DFT results

Q: What does optB88-vdW//rev-vdW-DF2 give for the reaction Ru(CH3)F4* + H* → RuF4* + CH4* on the Al/Ru-terminated RuAl(110) surface (remark: the same calculation in rev-vdW-DF2 missed its lab check; the barrier may be far too high, as the top wasn't joined to the reactant; no saddle, as the path falls straight to the products)?
A: The energy of the proposed path's top above the separately adsorbed reactants is 1.20 eV.